AsH3 adsorbed on fluorinated β-Ga2O3(010), with 2.9 terminal F and 8.7 bridging F per nm² (coverage 0.73 per nm², intact) was studied in rev-vdW-DF2//r2SCAN+rVV10 (remark: not checked against measurements; the surface is metastable, as it has a lower form; a bond of the surface opens), where its adsorption energy, defined as E(adsorbate/surface) − E(surface) − E(free adsorbate) equals -1.04 eV.

Within vdW-DF2, ZrCl4 on the bare tantalum (110) surface (coverage 0.81 × 10¹⁴ cm⁻², molecular state) (remark: the same calculation in r2SCAN+rVV10 missed its lab check; partly dissociated, with a bond stretched by over 18%) is found to have an adsorption energy, defined as E(adsorbate/surface) − E(surface) − E(free adsorbate) of -2.00 eV.

NiCp(NO) adsorbed on Si-terminated NiSi2(111) was studied in optB88-vdW//rev-vdW-DF2 (remark: the same calculation in rev-vdW-DF2 missed its lab check), where its energy of adsorption (negative = exothermic) equals -1.71 eV and its ΔEf (vs. Ni(s), CH4(g), NH3(g), H2O(g), H2(g)) equals 7.42 eV.

adsorbed HCN on Al/Rh-terminated RhAl(110) was studied in RPBE//rev-vdW-DF2 (remark: the same calculation in rev-vdW-DF2 missed its lab check), where its energy of adsorption (negative = exothermic) equals -0.55 eV and its formation energy E_f with respect to gaseous CH4, NH3 and H2 equals 2.65 eV.

Within rev-vdW-DF2, RuO4 on Ru(0001) with 5.9 preadsorbed CO per nm² (simulation cell of 1.02 nm² in the surface plane) (remark: this method missed its lab check on clean surfaces; a pose with a barely broken bond is lower; an adsorbed state may be short-lived; it may split as it lands) is found to have an energy of adsorption (negative = exothermic) of -2.74 eV.

SiCl4 on the bare copper (111) surface (coverage 1.14 × 10¹⁴ cm⁻², molecular state) was studied in r2SCAN+rVV10 (remark: this method missed its lab check; at best metastable, as a reacted form is lower in r2SCAN+rVV10), where its adsorption energy, defined as E(adsorbate/surface) − E(surface) − E(free adsorbate) equals -0.51 eV.

SiHF3 adsorbate on CoSi2(111), Si-terminated was studied in r2SCAN+rVV10//rev-vdW-DF2 (remark: the same calculation in rev-vdW-DF2 missed its lab check), where its energy of adsorption (negative = exothermic) equals -0.23 eV and its formation energy E_f with respect to gaseous HF, SiH4 and H2 equals -4.39 eV.

benzene adsorbed on bare anatase TiO2(101) (coverage 0.86 × 10¹⁴ cm⁻², molecular state) was studied in HSE06-D3//r2SCAN+rVV10, where its adsorption energy, defined as E(adsorbate/surface) − E(surface) − E(free adsorbate) equals -0.74 eV.

HCl on hydroxylated h-La2O3(0001) (10.0 OH/nm²) (coverage 0.83 × 10¹⁴ cm⁻², molecular state) was studied in ωB97M-V//r2SCAN+rVV10 (remark: not checked against measurements; one of several forms of this termination; the surface is metastable, as it has a lower form; at best metastable, as a reacted form is lower in r2SCAN+rVV10), where its adsorption energy, defined as E(adsorbate/surface) − E(surface) − E(free adsorbate) equals -0.17 eV.

Within RPBE-D3//r2SCAN+rVV10, Si(OEt)4 adsorbed on hydroxylated α-Al2O3(0001), with 15.3 bridging OH per nm² (coverage 0.73 × 10¹⁴ cm⁻², molecular state) (remark: not checked against measurements) is found to have an adsorption energy, defined as E(adsorbate/surface) − E(surface) − E(free adsorbate) of -1.15 eV.

In(acac)3 adsorbed on α-cristobalite SiO2(101) with 4.9 single silanols per nm² (coverage 0.61 × 10¹⁴ cm⁻², molecular state) was studied in HSE06-D3//r2SCAN+rVV10 (remark: the same calculation in r2SCAN+rVV10 missed its lab check), where its adsorption energy, defined as E(adsorbate/surface) − E(surface) − E(free adsorbate) equals -1.55 eV.

Within optB88-vdW//rev-vdW-DF2, SiH3N(CH3)2 adsorbed on the Si-terminated (10-11) surface of hexagonal MoSi2 (remark: the same calculation in rev-vdW-DF2 missed its lab check) is found to have an energy of adsorption (negative = exothermic) of -0.76 eV and a ΔEf [CH4(g)/NH3(g)/SiH4(g)/H2(g) reference] of 0.82 eV.